Computed values

Formula	Case	Theory	Remark	Result
Bi single atom on defective free-standing 1H-MoS2 monolayer with one missing Mo atom	-	r2SCAN+rVV10	this method missed its lab check	binding energy (at its deepest site, against the free atom, positive if bound) 3.65 eV; energy relative to the free atom (at the transition state for passing through) -1.78 eV; energy relative to bulk Bi (at its deepest site) -1.10 eV; energy relative to bulk Bi (at the transition state for passing through) 0.76 eV; energy relative to an adatom on the pristine sheet (at its deepest site) -3.32 eV; energy relative to an adatom on the pristine sheet (at the transition state for passing through) -1.46 eV
amorphous phase of In-Ga-Zn-O with 1:3:6 cation stoichiometry	Zn atom (bonded to 3 O and 1 H; to 3 O without the defect; 1.75 Å from the defect) at interstitial H (charge -1; as H on metal; nearest metals Zn at 1.7 Å, Zn at 1.7 Å, Zn at 2.9 Å, Ga at 3.0 Å and Zn at 3.3 Å)	LAK on r2SCAN geometries	such values missed their lab check; a learned potential made the glass; usually not the lowest form at this charge; includes a lasting rearrangement of the glass	quadrupole coupling C_Q of ⁶⁷Zn 41.3 MHz
fluorine interstitial defect in a-In-Ga-O, In/Ga = 2/1	site of a threefold-coordinated fluoride anion at charge -1, F–In distances of 2.09, 2.40 and 2.41 Å, Fermi energy at the conduction band edge, with respect to ½F2	HSE06 (relaxed in HSE06)	a learned potential made the glass; not checked against measurements; one site in one model; includes a lasting rearrangement of the glass	formation energy (charge -1) -3.06 eV
rhodium (111) surface with adsorbed HCOO	periodic surface cell of 1.01 square nanometres	r2SCAN+rVV10//rev-vdW-DF2	the slab's lower magnetic state isn't used	mean formation energy per adsorbate (8.9 per nm², against H2O(g), CH4(g) and H2(g)) 1.53 eV; mean formation energy per adsorbate (9.9 per nm², against H2O(g), CH4(g) and H2(g)) 1.87 eV
Σ9 (111)/(-1-15)[1-10] asymmetric tilt grain boundary in rock-salt ZrN	-	DFT (r2SCAN)	not checked against measurements	work of separation to the crystal's plain, relaxed faces 2.67 J/m²; work of cleaving the perfect crystal on the boundary's planes 4.85 J/m²
Ir(CH2CHCH2)* + O* → Ir(CH2CHCH)* + OH* on Ir(111)	-	rev-vdW-DF2	this method puts whole depositions too far uphill	reaction energy (each species adsorbed separately) 0.53 eV
pair of neutral He and Nb atoms in vacuum	lowest electronic state found, classical scattering, repulsive part of the potential, vs. center-of-mass energy	scalar-relativistic LDA	not checked against measurements	momentum-transfer cross section (at 100 eV) 1.61 Å²; momentum-transfer cross section (at 300 eV) 0.811 Å²; momentum-transfer cross section (at 1000 eV) 0.319 Å²; momentum-transfer cross section (at 3000 eV) 0.110 Å²
reaction CN* → C* + N* on Al-terminated γ-TiAl(110)	-	harmonic transition-state theory on r2SCAN+rVV10//rev-vdW-DF2	the same calculation in rev-vdW-DF2 missed its lab check on barriers; the slab's lower magnetic state isn't used	log10 of the forward rate constant in s⁻¹ (200 °C) 3.6; log10 of the forward rate constant in s⁻¹ (300 °C) 5.3; log10 of the forward rate constant in s⁻¹ (400 °C) 6.4; log10 of the backward rate constant in s⁻¹ (300 °C, per site at unit coverages) -8.4
H2PO4⁻-promoted hydrolytic scission of the Si–N bond of the Si3N4 model cluster Si(NH2)2F-NHSiH3 in water	extra explicit waters: 3, etchant: 1 M, mechanism: associative	ωB97M-V/SMD//B3LYP-D4	this method missed its lab check; in ωB97M-V/SMD it lies below a neighboring minimum, so is no barrier from that side	Gibbs energy of the second transition state relative to the separated reactants (H transfer, 25 °C) 24.1 kJ/mol; Gibbs energy of the third transition state relative to the separated reactants (H transfer, 25 °C) 3.1 kJ/mol; Gibbs energy of the sixth transition state relative to the separated reactants (H transfer, 25 °C) -21.2 kJ/mol
tetragonal-phase (P4mm) BaTiO3(001) with SrO-terminated SrRuO3(001) top and bottom contacts shorted together	17 cation planes thick, ending in TiO2, at -1% biaxial strain, cubic perovskite SrRuO3 strained to fit the film, abrupt single-domain model, at the interface that the polarization points toward	r2SCAN+rVV10	not checked against measurements	areal density of contacts from the film's Ti to the electrode's O 6.5 per nm²; shortest length of contacts from the film's Ti to the electrode's O 1.83 Å; mean length of contacts from the film's Ti to the electrode's O 1.83 Å; areal density of contacts from the film's O to the electrode's Sr 26.0 per nm²; shortest length of contacts from the film's O to the electrode's Sr 2.81 Å; mean length of contacts from the film's O to the electrode's Sr 2.81 Å
amorphous HfO2 with 6.7×10¹⁴ OH/cm²	(cyclopentadienyl)tris(dimethylamido)hafnium adsorbed on a full inhibitor layer of isopropanol (bound by iPrOH + OH* → C3H7O* + H2O; 5.0 per nm²), surface cell area 1.19 nm², p = 10 Pa	transition-state theory on optB88-vdW//r2SCAN+rVV10	not checked against measurements; one patch of a glass that a learned potential made; with estimated vibrations	log10 of the equilibrium fractional coverage by the intact molecule, ignoring reactions (250 °C) -6.2
gas-phase ion-pair formation e⁻ + n-C3F7OCH3 → C2F5⁻ + CH3OCF2⁺ + e⁻	parent molecule: heptafluoropropyl methyl ether	B2GP-PLYP-D3(BJ)//ωB97X-D3(BJ)	not checked against measurements	thermochemical threshold energy at 0 K 9.19 eV